{"formula": "34 nm Si with [As] = 4×10²⁰ cm⁻³ on a background of [B] = 1×10¹⁸ cm⁻³ (anneal: 1250 °C, 0.01 s, interstitial multiplier 3)", "xc": "PBEsol", "Rsh [Ω/sq]": 161, "surface active concentration C_act [10¹⁹ cm⁻³]": 25.4}
{"formula": "Mg(NH2)2 (100) surface", "sg": "I-42d, #122", "xc": "r2SCAN+rVV10", "E_surf [J m⁻²]": 0.54}
{"formula": "SnGeO3", "sg": "R-3", "case": "(0001) surface", "xc": "vdW-DF-cx", "E_surf [J m⁻²]": 0.12}
{"formula": "DyCoSi", "sg": "Pnma, #62", "xc": "DFT-r2SCAN", "ρ [g/cc]": 8.37, "formation energy ΔEcp relative to the most competing phases [meV/atom]": 37, "Fermi-level density of states [per eV per atom]": 0.65}